BEEF-vdW predicts that AgTi2 (space group I4/mmm, No. 139) has a density of states within about 0.2 eV of the Fermi level of 0.774 states/eV per atom and a mean Fermi velocity of 3.125 10⁵ m/s.
HSE06 gives the (10-10) SnNi surface (space group P63/mmc, No. 194) (13.6 Å thick film) a density of states within about 0.2 eV of the Fermi level of 0.436 states/eV per atom.
PBEsol predicts that the (100) InPt2Ca2 surface (space group C2/c, No. 15) (19.3 Å thick film) has a density of states within about 0.2 eV of the Fermi level of 0.435 states/eV per atom.
HSE06 predicts that the (100) Ni2Ir8V surface (space group C2/m, No. 12) (19.5 Å thick film) has a density of states within about 0.2 eV of the Fermi level of 0.673 states/eV per atom.
r²SCAN predicts that the (11-20) CuGeAsS surface (space group R3m, No. 160) (5.7 Å thick film) has a density of states within about 0.2 eV of the Fermi level of 0.356 states/eV per atom.
vdW-DF-C09 gives MgSr5 (space group R32, No. 155) a density of states within about 0.2 eV of the Fermi level of 1.045 states/eV per atom.
WC gives the (100) surface of MnFe8 (space group I4/mmm) (8.4 Å film) a density of states within about 0.2 eV of the Fermi level of 1.468 states/eV per atom, a spin polarisation near the Fermi level of -4.86 % and a largest spin moment on one atom of 2.762 μB.
HSE06 predicts that a (110) slab of Ni4Pd (~9 Å thick ({100} of the parent cubic lattice)) (remark: doubtful: the run may have ended in a false, metastable or unconverged electronic or spin state) has a density of states within about 0.2 eV of the Fermi level of 0.232 states/eV per atom, a spin polarisation near the Fermi level of -20.25 % and a largest spin moment on one atom of 1.184 μB.